DFT results

- α-cristobalite SiO2(101) surface with 4.9 single silanol groups per nm², band of the O-H stretch of OH bonded to Hf (the highest in wavenumber of 3 such; one mode per cell) at the reacting site before the step Hf-O-H* + SiH(NMe2)3 → Hf-O-SiH(NMe2)2* + HNMe2 (earlier: HfCl4 binds at O-H and loses Cl as HCl, then H2O replaces the grafted group's Cl with OH, releasing HCl (three times)), simulation cell of 1.6 nm²: rev-vdW-DF2 (remark: such values missed their lab check in r2SCAN+rVV10) harmonic wavenumber 3804 cm-1
- β-Si3N4(0001) surface terminated with 6.0 NH2 and 6.0 NH per nm², band of the rock of NH2 bonded to Si (3 modes per cell) at the reacting site after the step N-H* + SiMe3(NMe2) → N-SiMe2(NMe2)* + CH4, simulation cell of 1.5 nm²: DFT (PBEsol) (remark: such values missed their lab check in r2SCAN+rVV10; the product may have lower forms) harmonic wavenumber (intensity-weighted mean) 882 cm-1
- 4H-SiC, defect pair of Mg on the Si site and O on the C site (Mg_Si–O_C), 4H polytype, charge -1, Cs symmetry, local vibrational mode: the only one, in a phonon gap: RPBE at r2SCAN's lattice (remark: its lab check passed, but had no case like this) harmonic wavenumber 621 cm-1
- monoclinic HfO2(001) surface after amination, with 3.8 bridging NH2 per nm² and 3.8 bridging OH per nm², band of the scissor of NH2 bonded to two Hf (one mode per cell) at the reacting site before the step N-H* + SiMe3(NMe2) → N-SiMe3* + HNMe2, simulation cell of 1.1 nm²: rev-vdW-DF2 (remark: such values missed their lab check in r2SCAN+rVV10) harmonic wavenumber 1516 cm-1
- wurtzite GaN, defect pair of Ca on the Ga site and P on the N site (Ca_Ga–P_N), charge 0, C3v symmetry, local vibrational mode: the highest of 2, 2-fold degenerate, in a phonon gap: DFT (r2SCAN) (remark: its lab check passed, but had no case like this) harmonic wavenumber 463 cm-1
- θ-Al2O3, defect pair of Hf on the Al site and the H interstitial (Hf_Al–H_i), charge -1, Cs symmetry, local vibrational mode: the 3rd highest of 3: DFT (r2SCAN) harmonic wavenumber 1303 cm-1, harmonic wavenumber (100-site cell, one k-point) 1321 cm-1
- bare Mo(110) surface, band of the antisymmetric C-H stretch of CH3 bonded to C (the 3rd highest in wavenumber of 3 such; one mode per cell) at the reacting site after the step ZnEt2 → ZnEt* + Et*, simulation cell of 1.1 nm²: rev-vdW-DF2 (remark: such values missed their lab check in r2SCAN+rVV10; the product may have lower forms) harmonic wavenumber 2939 cm-1
- otherwise H-covered Si(110), band of the Si-H stretch of SiH bonded to three Si (one mode per cell) beside the reacting site before the step H2O(g) → OH* + H* (at two bonded surface atoms (bare Si and bare Si)), 1.3 nm² cell: DFT (PBEsol) harmonic wavenumber 2079 cm-1